DFT results

O at the Ru(0001)/β-Si3N4(0001) coincidence interface (1 solute per 1.58 nm², 25:3 surface unit cell match, twist angle 30°, Si3N4 strain 2.6% and 2.6%) was studied in DFT (r2SCAN) (remark: not checked against measurements; an idealized interface, with no sites tried inside the Si3N4), where its segregation energy from an interstitial site in bulk Ru (negative if bound) (most stable site) equals -3.43 eV.

the gas-phase ion-pair formation e⁻ + Ta(NtBu)(OH)2 → Ta(OH)2⁻ + NtBu⁺ (rearranged) + e⁻ was studied in PBE0-D3(BJ)//ωB97X-D3(BJ) (remark: not checked against measurements), where its thermochemical threshold energy at 0 K equals 11.22 eV.

the gas-phase reaction SnH3(OEt) → SnH3 + OEt was studied in a collision-limit estimate on ωB97M(2)//PBE0-D3(BJ) (remark: not checked against measurements), where its log10 of an upper bound on the high-pressure rate constant in s⁻¹ (200 °C) equals -17.3, its log10 of an upper bound on the high-pressure rate constant in s⁻¹ (300 °C) equals -11.0 and its log10 of an upper bound on the high-pressure rate constant in s⁻¹ (400 °C) equals -6.5.

the gas-phase dissociation ZrCl3(OMe) → ZrCl2(OMe) + Cl was studied in ωB97M-V//ωB97X-D3(BJ) (remark: not checked against measurements), where its bond dissociation energy at 0 K equals 4.98 eV.

Within r2SCAN+rVV10//rev-vdW-DF2, the reaction 6 Al(C2H5)3(g) + Ru(CO)4(g) → RuAl6(s) + 9 C2H4(g) + 9 C2H6(g) + 4 CO(g) (remark: this method missed its lab check, putting depositions too far uphill) is found to have an electronic reaction energy of 1.16 eV, a reaction free energy with each gas at 1 bar (200 °C) of -8.26 eV, a reaction free energy with each gas at 1 bar (300 °C) of -10.09 eV and a reaction free energy with each gas at 1 bar (400 °C) of -11.86 eV.

Within B2GP-PLYP-D3(BJ)//ωB97X-D3(BJ), the gas-phase ion-pair formation e⁻ + ZrCp2Me → ZrCp2⁺ + CH3⁻ + e⁻ (remark: not checked against measurements) is found to have a thermochemical threshold energy at 0 K of 8.17 eV.

Mn migration by the interstitial mechanism in rutile GeO2 (P42/mnm) (path: the lowest for long-range travel along one line, charge +3) was studied in DFT (r2SCAN) (remark: the supercell may bias an open shell's anisotropy; not checked against measurements), where its slope of the migration barrier with tensile biaxial strain in the (001) plane equals -66 meV/% and its slope of the migration barrier with tensile strain under uniaxial stress along [100] equals -18 meV/%.

Within DFT-PBEsol, Al self-diffusion along the Σ3 (112)[1-10] symmetric tilt grain boundary in fcc Al (remark: the same calculation in r2SCAN missed its lab check) is found to have a migration barrier of the Al vacancy (along [1-10]) of 0.35 eV, a migration barrier of the Al vacancy (along [11-1]) of 0.49 eV, a migration barrier of the Al self-interstitial (along [1-10]) of 0.31 eV and a migration barrier of the Al self-interstitial (along [11-1]) of 0.33 eV.

Within ωB97M-V//ωB97X-D3(BJ), gaseous Ru(dmbd)(CO)⁺ (cation of: carbonyl(2,3-dimethylbutadiene)ruthenium) is found to have a ground-state spin multiplicity of 2.

antipolar orthorhombic (Pbca) ZrO2 with La on 12.5% of the cation sites and compensating vacancies on 3.12% of the O sites, with the dopants filling adjacent cation planes in turn, normal to the polar phase's c axis (Zr28La4O62 cell at its equilibrium lattice parameters) was studied in DFT (LDA) (remark: not checked against measurements; the antipolar phase is strongly distorted), where its shortest edge of the pseudocubic cell equals 5.073 Å, its middle edge of the pseudocubic cell equals 5.140 Å and its longest edge of the pseudocubic cell equals 5.195 Å.

The reaction O-H* + SiMe3(NEt2) → O-SiMe3* + HNEt2 (SiMe3(NEt2) = (diethylamino)trimethylsilane) on a-SiO2 (4.1 OH/nm²) (cell footprint 1.45 nm²) was studied in optB88-vdW//r2SCAN+rVV10 (remark: r2SCAN+rVV10 missed its lab check on barriers; one patch of a glass that a learned potential made; the reference surface relaxed to a lower form; the slab has a lower form), where its transition-state energy (relative to the separated reactants) equals -0.91 eV and its largest barrier from a minimum on the path itself equals 0.64 eV.

Within DFT (LDA), tetragonal (P42/nmc) ZrO2 with Al on 3.12% of the cation sites and Ta on 3.12% of the cation sites (stress-free, one quasi-random Zr30AlTaO64 cell) (remark: the same calculation in r2SCAN+rVV10 missed its lab check) is found to have a mean static permittivity (at fixed strain) of 46.3, a lowest principal static permittivity (at fixed strain) of 21.2, a middle principal static permittivity (at fixed strain) of 52.9 and a highest principal static permittivity (at fixed strain) of 64.8.

The reaction GeH2(g) → GeH2* (addition to dangling bonds; the Ge atom bridges the two sites) at neighbouring atoms of two dimers in one row (bare Ge and bare Ge) on clean Si(001)-2×1 (2.36 nm² cell) was studied in r2SCAN+rVV10 (remark: not checked against measurements; a state with two lone dangling bonds may have a lower, spin-polarized form), where its reaction energy (from the separated reactants to the product) equals -2.72 eV.

gaseous TiF2 (name: titanium difluoride) was studied in B2GP-PLYP-D3(BJ)//ωB97X-D3(BJ) (remark: not checked against measurements; spin-contaminated), where its vertical electron affinity equals 0.84 eV.

antipolar orthorhombic Pbca ZrO2 with a magnesium cation fraction of 3.12% and a compensating oxygen-vacancy concentration of 1.56% of O sites (stress-free, Zr31MgO63 SQS supercell, one configuration) was studied in DFT (LDA) (remark: not checked against measurements), where its energy relative to the polar Pca21 phase equals -9.9 meV per formula unit.

Within r2SCAN on r2SCAN+rVV10 geometries, an N atom (bonded to 2 C and Hf; accepting an H bond from O; one of 2 alike) of intact adsorbed HfCp(NMe2)3 on hydroxylated monoclinic HfO2(-111), with 2.3 terminal OH and 2.3 bridging OH per nm² (coverage 0.76 per nm²) is found to have a Bader charge of N (ground state) of -1.28 e, a Bader charge of N (with the core hole, counting its charge) of -1.20 e and an adsorbate's gain of Bader electrons with the core hole (which overstates the charge transfer) of 0.10.

Within rev-vdW-DF2//r2SCAN+rVV10, the reaction O-H* + Ru(EtCp)(NC4H4) → O-Ru(NC4H4)* + EtCpH (Ru(EtCp)(NC4H4) = (ethylcyclopentadienyl)(pyrrolyl)ruthenium) on a-Ta2O5 (4.7 OH/nm²) (cell footprint 1.27 nm²) (remark: r2SCAN+rVV10 missed its lab check on barriers; one patch of a glass that a learned potential made; the slab has a lower form) is found to have an activation barrier (from the adsorbed state) of 2.15 eV and a transition-state energy (relative to the separated reactants) of 0.39 eV.

Within harmonic transition-state theory on optB88-vdW//rev-vdW-DF2, the reaction Ta(NH2)Cp(CO)* → TaCp(NH)(CO)* + H* on N-terminated ε-TaN(10-11) (remark: the same calculation in rev-vdW-DF2 missed its lab check on barriers) is found to have a log10 of the forward rate constant in s⁻¹ (200 °C) of 3.6, a log10 of the forward rate constant in s⁻¹ (300 °C) of 5.3, a log10 of the forward rate constant in s⁻¹ (400 °C) of 6.5 and a log10 of the backward rate constant in s⁻¹ (300 °C, per site at unit coverages) of -2.2.

Cl substituting for Si at the (114)[1-10] symmetric tilt grain boundary in C11b WSi2 (one solute atom per 0.82 nm²) was studied in RPBE (remark: not checked against measurements), where its segregation energy from a substitutional site in bulk WSi2 (negative if bound) (most stable site) equals -1.75 eV.

gaseous InF (name: indium monofluoride) was studied in binary-encounter-Bethe (BEB) theory on Hartree-Fock orbitals with an ωB97M-V threshold (remark: not checked against measurements), where its peak total electron-impact ionization cross section equals 4.89 Å² and its electron energy at the peak of the ionization cross section equals 94 eV.

Within transition-state theory on ωB97M-V//r2SCAN+rVV10, (1,3-cyclohexadiene)(p-cymene)ruthenium adsorbed on AlN(0001), with NH2 on three in four of the top Al atoms and NH3 on the rest (1.00 nm² cell, gas at 10 Pa) (remark: not checked against measurements; crowded by its periodic images; the polar slab has an unscreened field) is found to have a log10 of the equilibrium fractional coverage by the intact molecule, ignoring reactions (250 °C) of -4.9.

Within HSE06 on r2SCAN geometries, an O atom (neighbours Ga at 1.84 Å (which has 4 O), Ga at 1.87 Å (4 O), Zn at 2.00 Å (4 O); 2.7 Å from the defect) at an O vacancy holding one H (charge -1; as H on metal; the missing O was bonded to 1 In, 1 Ga and 1 Zn; nearest metals Zn at 1.8 Å, In at 2.4 Å, Ga at 2.8 Å, In at 2.9 Å and Zn at 3.0 Å) in amorphous InGaZnO4 of low density (5.53 g/cm³) (remark: such values missed their lab check; a learned potential made the glass; metals trap two of the electrons, and in HSE06 such forms are almost never as stable as charge +1; includes a lasting rearrangement of the glass) is found to have a quadrupole coupling C_Q of ¹⁷O of 6.20 MHz and a field-gradient asymmetry η of 0.27.

Within optB88-vdW//r2SCAN+rVV10, the reaction MoO2Cl2 → MoO2Cl* + Cl* on Ru(0001), with a quarter layer of O in hcp hollows (2×2) (1.01 nm² cell) (remark: not checked against measurements) is found to have a reaction energy (from the separated reactants to the adsorbed products, with the surface annealed) of -2.61 eV.

The In_{Si}-B_{Si} complex in c-elemental silicon (spin-polarized, total moment 0 μB at charge state 0 and 1 μB at charge state -1) was studied in hybrid DFT (HSE06) (remark: the spin is unsure; such energies were too low in their lab check), where its vertical emission energy if radiative (electron capture at charge 0) equals 0.73 eV, its vertical photoionization energy (electron release from charge -1) equals 1.01 eV, its vertical emission energy if radiative (hole capture at charge -1) equals 0.13 eV and its vertical photoionization energy (hole release from charge 0) equals 0.41 eV.